[HSE06] bixbyite In2O3, Co_In, charge -1, spin 3/2, on the In site with 6 O at a mean 2.19 Å, about C2 symmetry, nucleus: O with 3 In at 2.11 to 2.19 Å and 1 Co at 2.21 Å, 2.21 Å from the atom with the most spin, mean of 2 alike: a_iso(¹⁷O) = -10.7 MHz, axial component of the ¹⁷O hyperfine tensor, (A∥ − A_iso)/2 = -2.13 MHz, nuclear quadrupole coupling constant of ¹⁷O = -1.60 MHz, EFG asymmetry parameter η = 0.30, spin-up minus spin-down electron count in the atom's Voronoi cell = 0.033 electrons, net s-electron spin within the atom's projector augmented-wave sphere = 0.004 electrons
[r2SCAN on HSE06 geometries] C (space group Fd-3m), B on C's site next to N on C's site, charge -1, spin 1/2, about Cs symmetry, nucleus: C with 4 C at 1.53 to 1.54 Å, 3.74 Å from the atom with the most spin, mean of 2 alike (remark: in a test radical the isotropic part was over 25% off the all-electron value): ¹³C isotropic hyperfine parameter a_iso = 14.5 MHz, dipolar ¹³C hyperfine coupling constant T (A∥ = a_iso + 2T) = 1.11 MHz